Formula & Space group & System & Method & Remark & Result & observed \\
\hline
GaAs & - & (001) biaxial strain, ε = -3% & r²SCAN & - & harmonic average of the effective mass of holes over crystal directions 0.127 m_0; energy difference ΔE with respect to the unstrained lattice 16.97 meV atom⁻¹; ⟨σ∥⟩ (tension positive) -4.199 GPa & unstrained GaAs (F-43m): hole mass 0.48 m_e \\
strontiofluorite (SrF2) & - & (110) biaxial strain, ε = +1.6% & GGA-PBEsol & doubtful & harmonic average of the effective mass of holes over crystal directions 2.148 m_0 & - \\
InGaAl2P4 & Cm, #8 & (001) biaxial strain, ε = -4.5% & GGA-PBEsol & - & harmonic average of the effective mass of holes over crystal directions 0.286 m_0; energy difference ΔE with respect to the unstrained lattice 40.75 meV atom⁻¹; ⟨σ∥⟩ (tension positive) -6.913 GPa & - \\
CsAgF2 & R-3m, #166 & - & PW91 & doubtful & harmonic average of the effective mass of holes over crystal directions 2.667 m_0 & - \\
TiSiC2 & P63mc, #186 & -3% biaxial strain in (0001), no Poisson relaxation & r²SCAN & - & harmonic average of the effective mass of holes over crystal directions 0.466 m_0 & - \\
In2AsAlN4 & Pm, #6 & - & GGA-PBE & doubtful: the gap is so narrow that the bands may be inverted & harmonic average of the effective mass of holes over crystal directions 0.717 m_0 & - \\
SnSi2C3 & Cm, #8 & (001) biaxial strain, ε = +0.75% & GGA-PBE & - & harmonic average of the effective mass of holes over crystal directions 0.443 m_0; energy difference ΔE with respect to the unstrained lattice 1.888 meV atom⁻¹; ⟨σ∥⟩ (tension positive) 3.202 GPa & - \\
ZnSiN2 & R-3m, #166 & - & GGA-PBE & - & harmonic average of the effective mass of holes over crystal directions 0.679 m_0; modulus of rigidity (Hill average) 111.6 GPa; E_Hill 288.2 GPa; second-order elastic constant C11 507.1 GPa; second-order elastic constant C12 124.0 GPa & - \\
BN & P63/mmc, #194 & (0001) biaxial strain, ε = +1% & vdW-DF-C09 & doubtful & harmonic average of the effective mass of holes over crystal directions 1.118 m_0 & - \\
Na3NbO8 & I-42m & - & LDA & doubtful & harmonic average of the effective mass of holes over crystal directions 4.824 m_0 & - \\
Zn2HfSnO6 & R3, #146 & - & GGA-PBE & doubtful & harmonic average of the effective mass of holes over crystal directions 3.995 m_0 & - \\
NaCrSe2 & C2/m, #12 & - & GGA-PBE & not the ground state & harmonic average of the effective mass of holes over crystal directions 0.499 m_0; largest local spin magnetic moment μ_spin 2.813 μ_B & NaCrSe2 (R-3m): ordered moment 2.36 μB (for Cr, powder neutron diffraction) \\